First-principles data

r²SCAN+rVV10 predicts that the (118) surface of Bi3O2S3 (I4/mmm) (ending in S over Bi, Bi and O2S2, from the bulk band edges) has an E_vac − E_VBM of 4.6 eV. RPA+ on HSE06's orbitals predicts that interstitial In (Inᵢ) diffusion in zincblende BAs (1+ charge state) (remark: In r2SCAN another form that isn't compact lies up to 0.4 eV below the one that the barrier counts from; this method missed its lab check) has an energy barrier E_mig for migration at least along [1 0 0] of 2.40 eV. r2SCAN gives Ba₂AgAu₃Zn₄(001) (P-4m2, #115) (terminated by Zn over AgAu and, on the other side, terminated by Ba over Au) an average surface energy of the two slab faces of 0.79 J/m² and an isotropic part of the mean tensile surface stress of 0.4 N/m. r2SCAN gives delafossite CuRhO₂(01-12) (terminated by O over CuRh) a filled surface-state level above Ev of 0.20 eV, a surface LUMO depth below the bulk conduction band minimum of 0.14 eV and a tensile surface stress τ averaged over in-plane directions of 0.7 N/m. r2SCAN predicts that Y₂Mn₂Si₂C(001) (C2/m, #12) (terminated by Si over Y) has a vacuum work function of 3.6 eV. r2SCAN predicts that La₃Mg₄Zn₄(121) (Immm, #71) (terminated by Mg over Zn) has an outward displacement of the outermost Mg atoms relative to the slab centre of -0.10 Å. HSE06 predicts that the Se vacancy (V_Se) in Ga₂SbSe₄ (P4/nnc, #126) has an ε(+2/0) − Ev of 0.97 eV, an Ec − ε(+2/0) of 1.51 eV, an ε(0/-2) − Ev of 1.52 eV, an Ec − ε(0/-2) of 0.96 eV, an ε(-2/-3) − Ev of 2.01 eV and an Ec − ε(-2/-3) of 0.47 eV. r2SCAN predicts that a defect pair of a Mg dopant on a Hf site and an Al dopant on a Zr site (Mg_Hf–Al_Zr) in ordered Hf₀.₅Zr₀.₅O₂ (Pc, #7) (compositionally ordered alloy) (remark: the host may rearrange around Al_Zr–Mg_Hf(-1); Al_Zr–Mg_Hf can rearrange into a lower defect) has an ε(-1/-3) − Ev of 0.70 eV. r²SCAN+rVV10 with HSE06 band edges predicts that Cu₂ZnGeTe₃S (Cm, #8) has a p-type limit of EF − EV of -0.28 eV and an n-type Fermi-level limit below the conduction band edge of 0.19 eV. r²SCAN+rVV10 gives Y₄CO (P2/m, #10) a magnetic moment per atom of 0.0 μB per atom. r2SCAN gives the (10-10) surface of 2H-CuInO2 (P63/mmc) (ending in CuO2 over 2 In, from the bulk band edges) an electron affinity χ of 4.5 eV. r2SCAN gives SrZrN₂(10-17) (R-3m, #166) (terminated by a half-occupied layer of Sr over N, from the bulk band edges) an E_vac − E_VBM of 2.4 eV.